C18H16Cl2N4Pd (space group P-1), at 0.5 GPa | HSE06+D3 (remark: doubtful) | me*: 8.55 m0